Simulation summary

According to r²SCAN, heavily lanthanum-doped ZnO (P63mc, 2.78% of the zinc replaced, 1.2×10²¹ dopant atoms/cm³) (periodic array of neutral dopants, at the undoped r2SCAN lattice, site symmetry 3m) (remark: not checked against measurements) has a mean nearest-neighbor distance of La of 2.253 Å, a shortest nearest-neighbor distance of La of 2.241 Å, a longest nearest-neighbor distance of La of 2.290 Å, a displacement of La from the lattice site of 0.03 Å and a mean nearest-neighbor distance of the replaced atom in the undoped host of 1.973 Å.